First-principles data

According to ωB97X-D3(BJ), the reactant complex of the gas-phase ligand exchange Sc(N(CH3)2)3 + Si2H6 → ScH(N(CH3)2)2 + CH3N(CH3)SiH2SiH3 (spin-zero state) has a scissile Sc–N bond distance of 2.03 angstrom, a Sc-N MBO (bond broken on reaction) of 0.80, a scissile Si–H bond distance of 1.51 angstrom, a Si-H MBO (bond broken on reaction) of 0.77, a distance between the Sc and H atoms that become bonded in the reaction of 2.15 angstrom and a Sc-H MBO (bond formed on reaction) of 0.18. At the ωB97X-D3(BJ) level, the product complex of the gas-phase ligand exchange Sc(N(CH3)2)3 + SiH2Cl2 → Sc(N(CH3)2)2Cl + SiH2ClN(CH3)2 (spin-zero state) shows a scissile Sc–N bond distance of 2.19 angstrom, a Sc-N MBO (bond broken on reaction) of 0.46, a scissile Si–Cl bond distance of 4.37 angstrom, a Si-Cl MBO (bond broken on reaction) of 0.00, a distance between the Sc and Cl atoms that become bonded in the reaction of 2.34 angstrom and a Sc-Cl MBO (bond formed on reaction) of 1.02. According to B3LYP-D4/C-PCM, the intermediate in the aqueous cleavage of the Sc-N bond of Sc(OH)F(H2O)-NHSc(OH)2(H2O) (a cluster model of ScN) by HF (3 further explicit waters, etchant at 1 mol/L, a path on which the metal first binds the new group; at this point: with the bond whole and a new group other than water on the metal) has a r(Sc–N_leaving) of 2.186 angstrom. At the ωB97X-D3(BJ) level, the gas-phase protolysis Sc(Me-amd)Cp2 + CH3OH → Sc(CH3O)Cp2 + HMe-amd (HMe-amd: N,N'-dimethylacetamidine, Me-amd: N,N'-dimethylacetamidinate) shows a length of the first reactant's scandium–nitrogen bond undergoing reaction of 2.18 angstrom, a Mayer bond order of the reacting Sc-N bond in the first reactant of 1.16, a Hirshfeld partial charge on the Sc atom of the first reactant of 0.42 e, a length of the reacting H–O bond in the second reactant of 0.96 angstrom and a second-reactant Mayer bond order for the H–O bond that undergoes reaction of 0.98.